{"formula": "Pt2Al3", "sg": "P-3m1", "case": "free-standing 0.62 nm diameter [0001] nanowire, 10 atoms per repeat, as Al6Pt4", "xc": "PBEsol on rescaled r2SCAN geometries", "remark": "not checked against measurements", "per-atom excess energy E_exc vs. bulk (0 K) [eV atom⁻¹]": 1.174, "effective surface energy γ_eff at 0 K (excess energy per nominal area) [J/m²]": 1.85}